Calculated properties

formula; space group; case; method; remark; result
Bi4GeSnTe8; C2/m; -; r²SCAN+rVV10; doubtful: it includes the strain energy of another functional's geometry; ΔE_f -0.2 eV per atom
(010) CN2Ta3 surface; Amm2; slab thickness = 13.7 Å; GGA-PBEsol; -; γ_surf 3.5 J m⁻²
(100) CaMnO3 surface; Pnma; slab thickness = 5.3 Å; LDA; not the ground state; ionization energy 5.0 eV
FeLiP; P4/nmm; -; GGA-PBE; -; near-Fermi-level density of states (DOS, window half-width ≈ 0.2 eV) 0.520 states/eV per atom